1. ordered W0.75Mo0.25S1.75Se0.25 [P3m1, no. 156]: PBE+D3(BJ) cell volume per atom 18 Å^3/atom
2. B2 ErZn: PET-OMat-S (machine-learned potential) cell volume per atom 22 Å^3/atom